Relaxed structures from a DFT study of interstitial H near the interface of HfO2 on Si(001)

They can include metastable forms and reference structures, such as a clean host or a free molecule. Learned potentials proposed many of the starting structures, and made any amorphous part.

A periodic cell (H9Hf78O180Si208, net moment 1 μB), relaxed in HSE06:
475
Lattice="10.8885 10.8885 0 -10.8885 10.8885 0 -0.3885 -0.5417 31.6355" pbc="T T T"
O 1.335 9.363 0.225
O 1.332 20.244 0.183
O 1.157 4.121 0.286
O 1.195 15.036 0.294
Si -3.246 8.375 0.389
Si 7.628 8.431 0.405
Si 0.16 10.484 0.412
Si -5.517 10.692 0.436
Si 5.361 10.74 0.442
Si 0.168 21.378 0.403
Si 2.386 3.075 0.555
Si 5.169 5.646 0.636
Si -2.8 13.388 0.556
Si 2.405 13.962 0.551
Si -0.028 5.187 0.657
Si 2.406 8.22 0.696
Si 5.833 15.855 0.732
Si -0.013 16.078 0.653
Si 2.388 19.108 0.701
Si 7.445 14.072 0.766
Si 1.235 1.313 1.688
Si -1.564 9.474 1.699
Si 9.332 9.498 1.698
Si 1.219 12.216 1.684
Si -4.316 12.176 1.842
Si -1.586 4.033 1.941
Si 3.942 4.125 1.928
Si -4.192 6.791 1.899
Si 6.624 6.895 1.899
Si -6.961 9.495 1.882
Si 3.928 9.519 1.882
Si 6.53 12.237 1.868
Si -1.599 14.914 1.892
Si 3.973 14.991 1.933
Si 1.151 6.738 1.964
Si 1.135 17.636 1.974
Si -2.879 10.829 3.149
Si 8.014 10.88 3.125
Si -0.159 2.608 3.155
Si -5.607 8.117 3.234
Si -0.255 8.145 3.196
Si -8.337 10.901 3.175
Si 2.538 10.916 3.175
Si -0.17 13.514 3.153
Si -5.626 13.574 3.216
Si -2.919 16.344 3.207
Si -0.269 19.045 3.197
Si 2.57 5.44 3.298
Si -2.842 5.473 3.305
Si 5.271 8.195 3.283
Si 5.212 13.555 3.299
Si 2.584 16.33 3.276
Si 1.186 4.013 4.547
Si -4.227 9.49 4.55
Si 1.152 9.525 4.513
Si -1.537 12.192 4.538
Si 9.357 12.199 4.547
Si 1.188 14.908 4.535
Si 1.153 20.41 4.516
Si 3.904 6.82 4.627
Si 6.669 9.552 4.563
Si -6.982 12.219 4.576
Si 3.864 12.21 4.632
Si -4.271 14.958 4.556
Si 6.625 14.956 4.581
Si -1.551 17.668 4.589
Si 3.909 17.691 4.626
Si -1.503 6.804 4.656
Si 2.546 2.687 5.933
Si -0.135 5.397 5.937
Si 5.263 5.42 5.943
Si 2.508 8.176 5.924
Si 7.985 8.156 5.93
Si 10.7 10.849 5.922
Si -5.601 10.851 5.906
Si -0.192 10.852 5.922
Si 5.284 10.868 5.939
Si -2.893 13.581 5.892
Si 8.002 13.581 5.911
Si -0.159 16.293 5.901
Si 2.512 19.058 5.916
Si -2.9 8.155 5.959
Si 2.516 13.587 5.958
Si 5.265 16.304 5.957
Si 1.175 1.328 7.272
Si -1.525 4.051 7.269
Si 3.9 4.055 7.301
Si -4.259 6.787 7.295
Si 1.198 6.776 7.305
Si 6.628 6.794 7.279
Si -6.983 9.505 7.261
Si -1.54 9.505 7.312
Si 3.904 9.504 7.273
Si 9.35 9.493 7.3
Si -4.253 12.222 7.273
Si 1.156 12.218 7.286
Si 6.637 12.232 7.296
Si -1.53 14.94 7.252
Si 3.895 14.944 7.311
Si 1.184 17.662 7.284
Si -0.172 2.696 8.634
Si -2.88 5.423 8.617
Si -5.64 8.138 8.634
Si 5.25 8.133 8.636
Si -8.341 10.862 8.613
Si 2.544 10.866 8.618
Si -5.616 13.575 8.647
Si -0.188 13.591 8.637
Si -2.881 16.314 8.603
Si 2.554 5.418 8.678
Si -0.183 8.13 8.66
Si -2.906 10.866 8.665
Si 7.986 10.857 8.662
Si 5.269 13.581 8.662
Si 2.541 16.311 8.672
Si -0.182 19.016 8.654
Si -1.526 1.346 9.996
Si 1.176 4.043 10.021
Si -4.237 4.083 9.974
Si -6.966 6.778 10.022
Si -1.54 6.756 10.015
Si 3.93 6.774 10.027
Si -9.681 9.499 9.976
Si -4.294 9.493 10.006
Si 1.206 9.501 9.981
Si 6.596 9.49 10.006
Si -7.005 12.21 9.993
Si -1.535 12.241 10.003
Si 3.881 12.21 9.999
Si 1.17 14.933 10.019
Si -4.236 14.969 9.962
Si -1.54 17.642 10.008
Si -0.138 -0.013 11.326
Si -2.874 2.745 11.332
Si -2.951 8.09 11.346
Si 7.94 8.087 11.344
Si -0.141 10.879 11.327
Si -2.879 13.639 11.335
Si 2.537 2.672 11.379
Si -5.595 5.399 11.367
Si -0.172 5.407 11.393
Si 5.299 5.393 11.367
Si 2.556 8.149 11.355
Si -8.334 8.15 11.356
Si -5.668 10.853 11.368
Si 5.221 10.85 11.368
Si 2.533 13.563 11.38
Si -0.175 16.297 11.392
Si -1.542 9.49 12.573
Si 9.348 9.488 12.571
Si -4.313 12.314 12.611
Si 6.579 12.311 12.609
Si 3.931 4.025 12.705
Si 1.237 6.765 12.71
Si 3.928 14.915 12.704
Si 1.236 17.653 12.709
Si 1.188 1.32 12.776
Si -1.529 4.056 12.777
Si -4.271 6.731 12.788
Si 6.621 6.727 12.788
Si -7.012 9.485 12.774
Si 3.877 9.483 12.774
Si 1.186 12.21 12.777
Si -1.531 14.946 12.78
Si -2.909 10.929 13.794
Si 7.981 10.926 13.794
Si -0.204 8.144 13.94
Si -0.205 19.032 13.94
Si 2.639 5.404 14.078
Si -5.675 8.083 14.125
Si 5.215 8.081 14.124
Si -5.624 13.581 14.115
Si 5.265 13.58 14.11
Si 2.637 16.293 14.077
Si -0.133 2.722 14.152
Si -2.898 5.37 14.186
Si -8.353 10.856 14.177
Si 2.535 10.855 14.176
Si -0.135 13.611 14.153
Si -2.897 16.259 14.19
Si -4.218 9.593 15.137
Si 6.67 9.59 15.137
Si -1.652 1.315 15.281
Si -1.653 12.204 15.283
Si -1.428 6.767 15.391
Si -9.777 9.416 15.409
Si 1.111 9.416 15.408
Si -1.427 17.657 15.393
Si 1.3 4.089 15.498
Si -6.932 12.191 15.54
Si 3.958 12.19 15.537
Si 1.3 14.977 15.497
Si -4.303 4.023 15.577
Si -6.971 6.714 15.61
Si 3.918 6.713 15.611
Si -4.303 14.913 15.581
Si -2.783 8.347 16.419
Si 8.106 8.347 16.422
Si -0.57 10.595 16.548
Si 10.319 10.596 16.548
Si 1.98 7.611 16.628
Si 1.98 18.499 16.628
Si 0.326 5.861 16.701
Si -5.344 10.876 16.734
Si 5.544 10.873 16.733
Si 0.326 16.75 16.698
Si -3.216 13.18 16.755
Si 7.672 13.179 16.752
Si 2.905 2.961 16.87
Si 2.905 13.847 16.868
Si 5.135 5.199 17.09
Si 5.135 16.086 17.086
O -1.719 9.486 17.188
O 9.17 9.488 17.189
O -3.909 7.66 17.322
O 6.981 7.661 17.327
O -4.261 12.001 17.295
O 6.628 11.999 17.293
O 4.023 4.014 17.54
O 4.024 14.901 17.537
H -2.521 2.832 17.945
H -2.52 13.721 17.947
O -0.297 0.411 18.011
H 2.187 8.04 18.028
O -5.891 9.906 17.955
O 4.997 9.905 17.955
O -0.299 11.298 18.012
H 2.186 18.929 18.029
O -0.033 5.413 18.209
O -0.034 16.301 18.206
O 2.337 2.311 18.254
O 2.34 13.195 18.253
O -5.165 5.752 18.51
O 5.723 5.753 18.514
Hf -4.911 7.997 19.028
Hf 5.977 7.996 19.034
Hf -1.66 10.225 19.303
Hf 9.23 10.226 19.301
O -3.165 8.97 19.408
O 7.722 8.973 19.413
Hf 1 12.283 19.449
Hf 1 1.396 19.451
O -9.209 10.3 19.538
O 1.679 10.298 19.538
O -6.976 7.898 19.573
O 3.911 7.895 19.578
Hf -7.204 10.006 19.707
Hf 3.684 10.003 19.707
O -0.311 2.835 19.782
O -0.312 13.722 19.78
O -2.304 6.139 19.861
O -2.803 11.776 19.888
O 8.087 11.775 19.89
O -6.554 11.956 19.947
O 4.337 11.952 19.949
O -2.305 17.03 19.861
Hf -0.767 4.852 19.963
Hf -0.77 15.74 19.958
O -4.913 13.9 20.054
O 5.977 13.899 20.051
Hf -6.941 14.062 20.231
Hf 3.949 14.059 20.225
O -0.778 8.748 20.312
O -0.777 19.637 20.309
O 2.492 4.569 20.497
Hf -4.053 4.949 20.454
O 2.492 15.453 20.489
Hf -4.053 15.839 20.46
O -5.393 9.731 20.618
O 5.494 9.726 20.621
O -2.375 3.771 20.654
O -4.367 7.114 20.729
O 6.522 7.114 20.735
O -2.376 14.659 20.652
O -0.396 0.378 20.769
O -0.396 11.266 20.769
Hf -4.639 11.784 20.784
Hf 6.251 11.776 20.787
O 4.822 5.059 21.066
Hf 3.344 6.62 21.144
O -8.792 12.874 21.056
O 2.095 12.87 21.054
O 4.822 15.948 21.059
Hf 3.345 17.511 21.137
Hf -2.508 7.843 21.169
Hf -2.506 18.734 21.171
Hf -1.672 2.005 21.379
Hf -1.672 12.894 21.377
O 0.348 5.278 21.546
Hf -10.029 9.583 21.473
Hf 0.86 9.581 21.474
O 0.347 16.167 21.537
O 1.525 7.648 21.583
O -7.94 10.076 21.629
O 2.949 10.074 21.628
O 1.523 18.538 21.576
O -3.263 9.891 21.891
O 7.616 9.894 21.899
O -3.566 12.819 22.197
O 7.322 12.816 22.198
O 4.045 13.776 22.248
Hf 1.665 3.817 22.291
O -6.46 7.675 22.323
O 4.428 7.672 22.331
O -6.841 13.775 22.254
Hf 1.665 14.704 22.282
O -1.739 6.363 22.427
O -1.744 17.248 22.425
O -3.981 4.94 22.502
O -3.981 15.827 22.507
O -0.217 2.823 22.556
O -5.644 11.36 22.647
O 5.244 11.358 22.65
O -0.216 13.712 22.553
Hf -7.692 11.757 22.743
Hf 3.196 11.754 22.742
Hf -5.182 9.118 22.757
Hf 5.702 9.113 22.767
O 3.046 5.446 22.944
O -0.685 8.746 22.862
O 3.043 16.336 22.931
O -0.695 19.633 22.853
Hf 0.17 6.773 23.006
Hf 0.165 17.661 22.997
O -3.466 7.964 23.24
O 7.422 7.964 23.247
Hf -5.868 15.427 23.237
Hf 5.019 15.428 23.227
O -9.799 10.652 23.258
O 1.095 10.655 23.256
O 9.246 11.648 23.397
O -1.642 11.651 23.396
O 2.042 2.262 23.674
Hf -2.262 9.758 23.715
Hf 8.625 9.757 23.717
O 2.044 13.151 23.671
Hf -3.039 6.011 24.023
Hf -3.041 16.901 24.028
Hf 0.216 1.485 24.089
O 0.88 5.053 24.071
Hf -4.11 12.38 24.106
Hf 0.219 12.374 24.085
Hf 6.771 12.376 24.106
O 0.875 15.942 24.058
O 1.641 18.627 24.344
O 1.65 7.733 24.357
O -4.204 10.361 24.425
O 6.676 10.354 24.436
O -4.917 14.135 24.429
O 5.961 14.13 24.415
O -5.138 5.994 24.519
O 5.753 5.99 24.529
O -7.571 10.637 24.491
O 3.323 10.624 24.488
O -0.941 6.655 24.847
O -5.901 8.591 24.759
O 4.988 8.57 24.774
O -0.944 17.545 24.842
Hf 2.622 16.895 24.947
Hf 2.625 6.001 24.968
O 3.68 4.256 25.097
O 3.675 15.15 25.083
O -2.325 4.423 25.227
O -2.327 15.31 25.226
Hf -9.218 9.588 25.262
Hf 1.671 9.586 25.264
O 0.261 2.865 25.544
O 0.264 13.753 25.539
O -5.748 12.218 25.608
O 5.134 12.214 25.606
O -2.024 9.616 25.706
O 8.865 9.611 25.708
Hf -0.354 4.811 25.78
O -3.221 7.05 25.84
O -10.142 11.3 25.79
O 0.747 11.3 25.788
O -2.892 12.406 25.769
O 7.992 12.404 25.765
Hf -0.356 15.697 25.771
Hf -6.094 10.27 25.899
Hf 4.8 10.259 25.898
O -3.218 17.927 25.856
Hf 5.699 7.239 26.128
Hf -5.194 7.256 26.104
Hf -6.476 13.894 26.402
Hf 4.404 13.895 26.385
O -7.213 6.837 26.486
O 3.685 6.807 26.524
O 1.429 16.559 26.547
O 1.434 5.667 26.569
Hf -1.463 7.776 26.571
Hf -1.456 18.663 26.573
O 0.35 8.731 26.724
O 0.36 19.615 26.726
O -7.821 9.496 26.782
O 3.066 9.489 26.783
Hf -3.063 3.286 26.863
O -4.926 4.174 26.908
Hf -3.063 14.177 26.864
O -4.924 15.073 26.935
O -4.652 9.191 27.055
O 6.232 9.168 27.065
O 2.54 2.709 27.347
Hf -2.856 10.753 27.317
Hf 8.04 10.751 27.321
O 2.539 13.584 27.339
Hf 0.51 1.833 27.36
O -1.085 3.393 27.364
Hf 0.507 12.719 27.356
O -1.083 14.279 27.358
O -0.977 5.997 27.517
O -0.968 16.883 27.513
O -1.04 0.5 27.861
O 4.525 11.188 27.946
O -1.045 11.39 27.863
O -6.371 11.202 27.952
O -3.766 12.585 28.033
O 7.135 12.582 28.034
O -4.754 6.726 28.119
Hf 2.364 17.551 28.12
Hf 2.378 6.66 28.158
O 6.135 6.705 28.155
O -1.97 8.908 28.211
O 8.932 8.907 28.215
O -9.43 11.11 28.549
O 1.455 11.108 28.546
O -3.043 4.319 28.745
Hf -0.051 9.724 28.681
O 3.705 16.166 28.672
Hf -0.046 20.616 28.691
O 3.716 5.298 28.796
Hf -7.747 9.928 28.802
Hf 3.136 9.932 28.8
O -6.138 13.833 28.777
O 4.757 13.826 28.775
O -3.024 15.2 28.752
Hf -5.014 4.878 28.891
Hf -4.991 15.742 28.938
Hf -0.773 4.63 29.028
O -9.229 8.46 28.989
O 1.657 8.459 28.986
Hf -0.761 15.517 29.023
O 0.556 2.977 29.088
O 0.563 13.866 29.084
Hf 2.528 3.612 29.173
O 1.226 5.358 29.19
O -6.499 8.438 29.242
Hf -4.517 8.474 29.184
Hf 6.359 8.475 29.188
O -3.937 10.437 29.191
O 6.957 10.432 29.182
Hf 2.537 14.502 29.158
O 1.239 16.249 29.182
O 4.379 8.438 29.256
Hf -5.231 12.046 29.285
Hf 5.663 12.043 29.275
O -3.391 7.36 30.499
O 7.466 7.374 30.525
O -0.64 10.213 30.516
O 10.237 10.249 30.52
O -6.431 10.856 30.662
O 4.448 10.879 30.656
O -5.509 4.845 30.809
O -8.118 13.322 30.765
O 2.78 13.328 30.758
O -1.108 5.118 30.919
H 7.27 13.186 30.925
O -5.358 15.571 30.902
O -1.084 16.012 30.912
H -3.921 13.396 30.977
H 2.624 7.053 31.129
H 2.645 17.892 31.178
O -4.802 8.998 31.586
O 6.1 9.07 31.592
H -2.214 11.895 31.594

A periodic cell (H9Hf78O180Si208, charge -1), relaxed in HSE06:
475
Lattice="10.8885 10.8885 0 -10.8885 10.8885 0 -0.3885 -0.5417 31.6355" pbc="T T T"
O 1.299 9.322 0.186
O 1.294 20.211 0.199
O 1.161 4.114 0.308
O 1.152 15.008 0.294
Si -3.275 8.385 0.393
Si 7.61 8.36 0.402
Si 0.154 10.476 0.402
Si 5.349 10.699 0.438
Si -3.554 13.944 0.407
Si 0.144 21.358 0.414
Si -5.555 10.701 0.464
Si 2.387 13.964 0.54
Si 2.394 3.063 0.564
Si -0.029 5.177 0.668
Si 2.372 8.205 0.707
Si -5.063 15.799 0.69
Si 5.818 15.853 0.737
Si -0.077 16.036 0.663
Si 2.347 19.075 0.72
Si 7.424 14.061 0.768
Si 1.222 1.297 1.688
Si -1.588 9.49 1.688
Si 9.302 9.465 1.696
Si 1.217 12.198 1.674
Si -4.384 12.262 1.821
Si -1.741 14.823 1.766
Si -1.601 4.021 1.937
Si 3.961 4.101 1.931
Si 6.66 6.749 1.879
Si -4.21 6.79 1.903
Si -6.997 9.474 1.889
Si 3.908 9.493 1.884
Si 6.514 12.212 1.858
Si 3.95 14.988 1.931
Si 1.123 6.733 1.987
Si 1.091 17.595 1.985
Si -2.921 10.883 3.091
Si 7.995 10.853 3.119
Si -0.241 13.502 3.073
Si -0.176 2.591 3.151
Si -5.632 8.111 3.236
Si 5.267 8.099 3.217
Si -0.288 8.153 3.195
Si -8.362 10.885 3.19
Si 2.529 10.9 3.175
Si -2.857 16.299 3.234
Si -0.291 19.024 3.208
Si 2.57 5.423 3.281
Si -2.857 5.465 3.301
Si -5.703 13.529 3.28
Si 5.193 13.54 3.285
Si 2.56 16.317 3.282
Si 1.171 4.004 4.534
Si -4.245 9.514 4.513
Si 1.135 9.516 4.511
Si 6.642 9.494 4.518
Si -1.558 12.188 4.512
Si 9.337 12.179 4.54
Si -4.284 14.934 4.547
Si 1.138 14.881 4.491
Si 1.129 20.394 4.519
Si 3.894 6.795 4.621
Si -7.043 12.197 4.631
Si 3.851 12.195 4.627
Si 6.608 14.942 4.57
Si -1.548 17.649 4.62
Si 3.889 17.68 4.626
Si -1.526 6.803 4.654
Si -0.15 5.391 5.924
Si 5.256 5.398 5.938
Si 7.963 8.139 5.926
Si -2.929 8.167 5.937
Si 2.498 8.161 5.911
Si -5.62 10.837 5.911
Si -0.215 10.849 5.905
Si 5.272 10.832 5.909
Si 10.677 10.836 5.924
Si -2.907 13.567 5.887
Si 2.482 13.575 5.93
Si 7.985 13.566 5.901
Si -0.156 16.272 5.907
Si 5.248 16.291 5.95
Si 2.495 19.046 5.918
Si 2.497 2.682 5.958
Si -1.543 14.925 7.248
Si 1.137 1.318 7.287
Si -1.541 4.042 7.258
Si 3.883 4.044 7.3
Si -4.277 6.787 7.279
Si 1.186 6.765 7.295
Si 6.61 6.778 7.278
Si -6.998 9.49 7.264
Si -1.557 9.5 7.299
Si 3.89 9.49 7.263
Si 9.326 9.48 7.297
Si -4.265 12.209 7.271
Si 1.138 12.208 7.275
Si 6.62 12.205 7.274
Si 3.869 14.929 7.292
Si 1.178 17.644 7.288
Si -0.201 2.691 8.641
Si -2.895 5.42 8.602
Si -5.654 8.125 8.635
Si -0.197 8.123 8.646
Si 5.235 8.123 8.632
Si -8.357 10.854 8.61
Si 2.53 10.857 8.605
Si -5.629 13.564 8.643
Si -0.2 13.58 8.634
Si 5.25 13.563 8.638
Si -2.892 16.303 8.598
Si -0.197 19.003 8.646
Si 2.541 5.41 8.675
Si 7.97 10.847 8.659
Si -2.918 10.857 8.662
Si 2.535 16.297 8.672
Si -1.549 1.338 10
Si 1.162 4.036 10.018
Si -4.254 4.072 9.954
Si -1.552 6.748 10.004
Si -6.975 6.765 10.023
Si 3.916 6.767 10.025
Si -9.696 9.488 9.97
Si -4.305 9.483 10.003
Si 1.193 9.493 9.971
Si 6.582 9.48 10.003
Si -7.017 12.201 9.99
Si -1.546 12.231 10
Si 3.868 12.2 9.99
Si 1.159 14.922 10.017
Si -4.248 14.96 9.958
Si -1.553 17.632 10.005
Si -0.15 -0.02 11.321
Si -2.894 2.742 11.327
Si -2.958 8.082 11.341
Si 7.93 8.08 11.341
Si -0.15 10.871 11.322
Si -2.889 13.632 11.331
Si 2.527 2.666 11.375
Si -5.602 5.387 11.362
Si -0.183 5.404 11.387
Si 5.29 5.387 11.363
Si -8.345 8.142 11.351
Si 2.544 8.145 11.351
Si -5.677 10.845 11.364
Si 5.21 10.844 11.363
Si 2.525 13.554 11.375
Si -0.184 16.29 11.389
Si -1.549 9.482 12.57
Si 9.339 9.481 12.569
Si -4.32 12.307 12.607
Si 6.566 12.306 12.607
Si 3.922 4.019 12.7
Si 1.227 6.761 12.705
Si 3.92 14.907 12.7
Si 1.226 17.648 12.706
Si 1.179 1.313 12.771
Si -1.541 4.051 12.771
Si -4.277 6.722 12.783
Si 6.612 6.722 12.785
Si -7.021 9.478 12.769
Si 3.867 9.478 12.771
Si 1.178 12.202 12.773
Si -1.539 14.94 12.776
Si -2.914 10.924 13.792
Si 7.975 10.924 13.791
Si -0.211 8.14 13.939
Si -0.211 19.028 13.94
Si -0.141 2.718 14.145
Si 2.632 5.401 14.07
Si -5.679 8.078 14.12
Si 5.209 8.078 14.121
Si -5.629 13.577 14.11
Si -0.14 13.607 14.149
Si 5.258 13.576 14.11
Si 2.631 16.289 14.072
Si -2.904 5.367 14.184
Si -8.359 10.851 14.173
Si 2.529 10.851 14.175
Si -2.903 16.256 14.188
Si -4.223 9.588 15.136
Si 6.667 9.587 15.136
Si -1.655 1.311 15.28
Si -1.655 12.2 15.281
Si -1.433 6.764 15.391
Si -9.782 9.412 15.408
Si 1.106 9.412 15.409
Si -1.432 17.653 15.394
Si 1.294 4.086 15.489
Si -6.935 12.186 15.534
Si 3.953 12.187 15.535
Si 1.295 14.975 15.493
Si -4.309 4.022 15.575
Si -6.976 6.71 15.604
Si 3.912 6.709 15.605
Si -4.309 14.911 15.577
Si -2.784 8.347 16.421
Si 8.105 8.348 16.422
Si 1.976 7.606 16.626
Si -0.571 10.594 16.551
Si 10.318 10.595 16.552
Si 1.978 18.496 16.627
Si 0.322 5.856 16.696
Si -5.346 10.874 16.733
Si 5.542 10.874 16.73
Si 7.67 13.179 16.749
Si 0.324 16.747 16.7
Si -3.218 13.18 16.75
Si 2.901 2.957 16.86
Si 2.902 13.847 16.862
Si 5.13 5.197 17.089
Si 5.131 16.087 17.087
O -1.72 9.486 17.189
O 9.169 9.487 17.189
O -3.909 7.66 17.325
O 6.98 7.661 17.326
O -4.262 12.001 17.289
O 6.625 12.001 17.289
O 4.018 4.01 17.531
O 4.02 14.9 17.531
H -2.522 2.832 17.941
H -2.522 13.721 17.942
O -0.295 0.407 18.015
H 2.187 8.031 18.027
O -5.888 9.908 17.956
O 4.999 9.908 17.952
O -0.296 11.296 18.014
H 2.191 18.923 18.027
O 2.323 2.3 18.233
O -0.034 5.409 18.204
O 2.331 13.194 18.241
O -0.03 16.301 18.208
O -5.172 5.756 18.509
O 5.717 5.755 18.511
Hf -4.906 8.001 19.034
Hf 5.985 8 19.037
Hf -1.656 10.231 19.31
Hf 9.235 10.23 19.311
O -3.16 8.974 19.409
O 7.734 8.97 19.41
Hf 1.008 1.401 19.456
O -9.197 10.307 19.547
O 1.69 10.304 19.538
Hf 1.008 12.288 19.454
O -6.968 7.912 19.581
O 3.921 7.905 19.579
Hf -7.19 10.02 19.719
Hf 3.696 10.013 19.71
O -0.306 2.839 19.783
O -0.304 13.727 19.781
O -2.299 6.142 19.862
O -2.793 11.785 19.893
O 8.092 11.782 19.892
O -6.537 11.969 19.943
O 4.345 11.965 19.945
O -2.293 17.03 19.867
Hf -0.763 4.857 19.965
Hf -0.755 15.744 19.97
O -4.895 13.907 20.066
O 5.986 13.908 20.058
Hf -6.924 14.071 20.247
Hf 3.957 14.072 20.238
O -0.771 8.753 20.316
O -0.767 19.643 20.319
O 2.508 4.579 20.494
Hf -4.041 4.956 20.467
O 2.504 15.467 20.496
Hf -4.036 15.843 20.472
O -5.379 9.743 20.627
O 5.511 9.74 20.617
O -2.366 3.776 20.662
O -4.36 7.116 20.73
O 6.533 7.118 20.734
O -2.36 14.664 20.668
O -0.389 0.384 20.774
O -0.386 11.27 20.772
Hf -4.626 11.792 20.796
Hf 6.257 11.795 20.789
O 4.838 5.066 21.073
Hf 3.36 6.629 21.148
O -8.781 12.886 21.053
O 2.108 12.883 21.053
O 4.833 15.96 21.069
Hf -2.504 7.855 21.177
Hf 3.361 17.53 21.153
Hf -2.496 18.74 21.179
Hf -1.662 2.009 21.386
Hf -1.657 12.896 21.389
O 0.358 5.287 21.541
Hf -10.015 9.595 21.484
Hf 0.872 9.587 21.477
O 0.361 16.179 21.547
O 1.54 7.655 21.578
O -7.924 10.088 21.639
O 2.962 10.08 21.629
O 1.54 18.551 21.584
O -3.239 9.895 21.89
O 7.647 9.889 21.892
O -3.547 12.817 22.21
O 7.333 12.824 22.206
Hf 1.674 3.827 22.289
O -6.443 7.693 22.34
O 4.445 7.684 22.332
O -6.833 13.784 22.261
O 4.055 13.79 22.255
Hf 1.681 14.721 22.294
O -1.73 6.373 22.428
O -1.723 17.263 22.436
O -3.968 4.944 22.513
O -3.962 15.839 22.512
O -0.209 2.834 22.557
O 5.255 11.366 22.647
O -0.198 13.722 22.556
O -5.635 11.368 22.657
Hf 3.207 11.76 22.747
Hf -5.168 9.142 22.783
Hf 5.723 9.126 22.767
Hf -7.685 11.762 22.767
O 3.057 5.451 22.943
O -0.664 8.755 22.865
O 3.054 16.357 22.938
O -0.666 19.648 22.867
Hf 0.182 6.782 23.005
Hf 0.185 17.675 23.011
O -3.452 7.974 23.244
O 7.44 7.971 23.249
Hf -5.851 15.435 23.246
Hf 5.026 15.449 23.237
O -9.774 10.681 23.256
O 1.115 10.673 23.25
O -1.617 11.661 23.402
O 9.26 11.658 23.401
O 2.05 2.284 23.677
Hf -2.242 9.77 23.724
Hf 8.644 9.764 23.726
O 2.063 13.165 23.676
Hf -3.021 6.023 24.033
Hf -3.016 16.906 24.04
Hf 0.228 1.5 24.096
O 0.887 5.06 24.065
Hf -4.087 12.389 24.129
Hf 0.238 12.387 24.093
Hf 6.795 12.388 24.12
O 0.895 15.958 24.071
O 1.661 7.743 24.345
O -4.166 10.37 24.416
O 6.708 10.37 24.419
O -4.908 14.137 24.41
O 5.946 14.134 24.428
O 1.66 18.652 24.353
O -5.118 6.014 24.526
O 5.776 6 24.53
O 3.34 10.641 24.491
O -7.556 10.67 24.52
O -0.927 6.663 24.846
O -5.885 8.632 24.784
O 5.015 8.599 24.765
O -0.921 17.558 24.855
Hf 2.637 6.006 24.96
Hf 2.639 16.925 24.968
O 3.702 4.271 25.112
O 3.695 15.181 25.082
O -2.315 4.431 25.238
O -2.299 15.323 25.244
Hf -9.198 9.604 25.294
Hf 1.692 9.591 25.266
O 0.289 13.769 25.545
O 0.277 2.877 25.551
O -5.718 12.234 25.648
O 5.17 12.213 25.619
O -1.998 9.63 25.714
O 8.883 9.622 25.717
Hf -0.342 4.821 25.782
O -3.196 7.069 25.843
O -10.138 11.312 25.795
O 0.776 11.31 25.785
O -2.874 12.418 25.786
O 8.014 12.419 25.774
Hf -0.327 15.715 25.793
Hf 4.81 10.271 25.911
O -3.198 17.948 25.854
Hf -6.099 10.298 25.965
Hf -5.17 7.284 26.11
Hf 5.715 7.259 26.118
Hf -6.461 13.908 26.436
Hf 4.447 13.918 26.363
O -7.187 6.874 26.49
O 3.686 6.863 26.482
O 1.443 5.681 26.56
Hf -1.437 7.792 26.578
O 1.457 16.597 26.566
Hf -1.436 18.672 26.59
O 0.383 8.735 26.72
O 0.376 19.628 26.74
O -7.822 9.54 26.815
O 3.08 9.513 26.787
Hf -3.033 3.291 26.889
O -4.89 4.185 26.92
Hf -3.032 14.192 26.897
O -4.894 15.069 26.923
O -4.629 9.204 27.07
O 6.25 9.188 27.064
Hf 8.062 10.749 27.34
Hf -2.827 10.763 27.343
O 2.597 13.597 27.321
Hf 0.527 1.842 27.373
O 2.553 2.699 27.358
O -1.058 3.411 27.374
Hf 0.551 12.734 27.355
O -1.047 14.293 27.377
O -0.953 6.012 27.523
O -0.945 16.895 27.532
O -1.024 0.515 27.872
O -1.007 11.406 27.858
O -6.32 11.2 28.018
O 4.547 11.194 27.96
O -4.721 6.74 28.119
Hf 2.394 6.676 28.129
O 6.142 6.726 28.127
O -3.707 12.593 28.07
O 7.158 12.58 28.05
O -1.923 8.926 28.216
O 8.951 8.921 28.223
Hf 2.423 17.607 28.155
O 3.722 5.264 28.625
O -9.418 11.134 28.566
O 1.486 11.126 28.552
Hf -0.023 9.742 28.691
O -3.017 15.242 28.75
O 3.758 16.192 28.663
Hf -0.018 20.625 28.709
O -3.013 4.326 28.762
Hf 3.157 9.942 28.817
O -6.104 13.829 28.785
O 4.795 13.838 28.794
Hf -4.98 4.895 28.904
Hf -7.712 9.998 28.875
Hf -4.99 15.767 28.925
Hf -0.732 4.649 29.037
O -9.219 8.498 29.021
O 1.672 8.477 28.994
Hf -0.713 15.529 29.045
O 0.582 2.998 29.095
O 0.646 13.896 29.054
Hf 2.601 14.526 29.144
Hf 2.562 3.62 29.175
O 1.265 5.379 29.204
O -6.545 8.391 29.193
O 4.374 8.415 29.232
Hf -4.558 8.488 29.194
Hf 6.358 8.47 29.194
O -3.907 10.428 29.21
O 6.966 10.426 29.202
O 1.292 16.278 29.189
Hf 5.685 12.047 29.289
Hf -5.117 12.096 29.386
H -1.185 13.081 30.147
H -1.889 13.3 30.294
O -3.43 7.366 30.501
O 7.474 7.358 30.508
O -0.636 10.256 30.515
O 10.236 10.254 30.53
O 4.443 10.844 30.648
O -6.476 10.806 30.656
O -5.506 4.852 30.815
O -8.115 13.323 30.771
O 2.792 13.356 30.761
O -5.603 15.828 30.808
O -1.091 5.122 30.925
H 7.253 13.184 30.924
O -1.054 16.069 30.91
H 2.635 6.992 31.187
H 2.617 17.867 31.199
O -4.838 9.001 31.6
O 6.069 9.005 31.599
